DFT results

We ran HSE06 on Pb2Si5Ge5 (P-1) (2 + 2 superlattice) and found that its computed band gap is 0.2 eV.
We ran r2SCAN on xenotime-type GdAsO4 and found that its computed band gap is 4.6 eV.
When LaScPd2Ga2 (P-3m1) is calculated with vdW-DF2, the computed band gap is 0.0 eV.
When ScAlTe3 (Imm2) (superlattice period 1 + 1) is calculated with mBJ, the computed band gap is 1.8 eV.
We ran PBEsol on Ag2BiSb (Pmma) (superlattice period 1 + 1) and found that its computed band gap is 0.0 eV.
We ran r2SCAN on WN2 (P-6m2) and found that its computed band gap is 1.2 eV.
When a sheet of Sc2Se3 is calculated with mTASK, the computed band gap is 2.6 eV.
We ran HSE06 on Sc2RuCu (Fm-3m) and found that its computed band gap is 0.0 eV.
We ran HSE12 on OsRuAl4 (P21/c) (superlattice period 2 + 2) and found that its computed band gap is 0.0 eV.
We ran MS-PBEl on LiBSe2 (I-42d) and found that its computed band gap is 2.5 eV.
We ran r2SCAN on Rb2ZrBr6 (Fm-3m) and found that its computed band gap is 3.1 eV.
We ran AK13 on MoN2 (P-6m2) and found that its computed band gap is 1.0 eV.
We ran HSE06 on TaTiSi (P4/nbm) (2 + 2 superlattice) and found that its computed band gap is 0.0 eV.
We ran HISS on Ni2Sn3 (P-3m1) (remark: doubtful: it relaxed to a cell whose proportions differ from the given one's by over 8%) and found that its computed band gap is 0.0 eV.
When KYbSe2 (P63/mmc) is calculated with r²SCAN-L (remark: 4f levels left out), the computed band gap is 2.3 eV.
We ran HSE06 on L12 NbCo3 and found that its computed band gap is 0.0 eV.